Computed values

tetragonal Cd6S5Se in P-4m2 was studied in r2SCAN, where its lattice constant a equals 4.192 Å and its lattice constant c equals 17.76 Å.
Within PBEsol, a neutral Cd vacancy (site 3 of 5) in Cd5ZnSTe5 in Pmm2 (24-atom cell, from the pure elements) is found to have a defect formation energy of 2.37 eV.
Within HSE06, orthorhombic ordered InP0.5As0.5 in Pmc2_1 is found to have a mean electron mass of 0.06 m_e.
Within r2SCAN, a Sb-on-S substitution (SbS) (3-fold site) in tetragonal Al2S3 in I4_1md (1 out of 24) is found to have a lattice constant a of 6.777 Å, a lattice constant c of 10.78 Å, a mean distance from the doped site to its 3 nearest neighbours of 2.614 Å and a change in volume per atom of 2.882 %.
The (100) surface of In3Al2P2As3 in Imm2 (4.1 Å film) was studied in HSE06, where its ionization energy equals 5.71 eV.
The (001) surface of Fr4RbBr5 in Immm (12.8 Å film) was studied in r2SCAN, where its surface energy equals 0.19 J/m2.
A neutral Zn vacancy defect (VZn) in monoclinic ZnIn2GeO6 in C2/m (40-atom simulation cell) was studied in HSE06 (remark: doubtful: the run may have ended in a false, metastable or unconverged electronic or spin state), where its calculated widest gap near the Fermi level equals 2.496 eV and its calculated gap between filled and empty levels equals 0.000 eV.
triclinic Hf4TaNbSe6Te6 in P1 was studied in r2SCAN+D3(BJ), where its volume equals 27.0 Å³/atom.
monoclinic VWBC in Pm was studied in RPA@r2SCAN (remark: doubtful: the cell and its end members may not have kept one structure), where its energy of mixing from VWB2 and VWC2 in the Amm2 structure equals 271.6 meV/atom.
Within HSE06, tetragonal BaMgZr2O6 in I-42m is found to have a volume of 13.2 Å³/atom.
Within PET-OMAD-S (machine-learned potential), monoclinic Ag2Al2S3Te in C2 is found to have a bulk modulus of 61 GPa.
Neutral interstitial In (In_i) in tetragonal LaAgIn5 in P4/mmm (vs. pure elements, 28 atoms/cell) was studied in PBEsol, where its defect formation energy equals 0.55 eV.
Within HISS+SOC, rhombohedral Sc2Te3(0001) in R-3c (slab thickness = 9.9 Å) is found to have an ionization energy of 6.01 eV.
As substituting for Te (site 3 of 5) in triclinic IrTe2 in P-1 (1 in 30) was studied in r2SCAN+SOC (remark: doubtful: it includes the strain energy of another functional's geometry), where its substitution energy equals 0.30 eV.
Within r2SCAN+D3(BJ)+SOC, tetragonal AgCu2Al(110) in P4mm (slab thickness = 10.9 Å) is found to have a work function of 4.67 eV.
Within PBEsol, tetragonal LuScV2O8 in I-4 is found to have an energy of formation of -2.92 eV/atom.
trigonal InGa2PSb2 in P3m1 was studied in r2SCAN, where its lattice constant a equals 4.263 Å and its lattice constant c equals 21.29 Å.
Within PET-OMat-S (machine-learned potential), cubic BaNiSn in P2_13 is found to have a bulk modulus of 43 GPa.
Pd substituting for Ti in TiAu4 in C2/m (1 in 6) was studied in LDA, where its density of states within about 0.4 eV of the Fermi level equals 0.494 states/eV per atom.
A neutral He interstitial (He_i) in cubic Sc5CuS8 in F-43m (28-atom simulation cell) was studied in r2SCAN, where its largest shift of a host atom equals 0.096 Å.
orthorhombic FeIrCo4(110) in Pmmm (slab thickness = 8.2 Å) was studied in OFR2 (remark: not the ground state), where its density of states within about 0.2 eV of the Fermi level equals 1.081 states/eV per atom, its spin polarisation near the Fermi level equals -28.49 % and its largest spin moment on one atom equals 2.827 μB.
Within HSE03, Sb2SSe2 in R3m (remark: doubtful) is found to have a hole mass (harmonic mean over directions) of 1.437 m_e.
Zr2NbSi2 in P4/mbm was studied in SevenNet-l3i5 (machine-learned potential), where its volume equals 17.9 Å³/atom.
Within vdW-DF-cx, a neutral Li vacancy defect (VLi) in rhombohedral ordered Cs1.5Li1.5As in R-3m (vs. pure elements, 32 atoms/cell) (remark: doubtful: it includes the strain energy of another functional's geometry) is found to have a defect formation energy of 1.79 eV.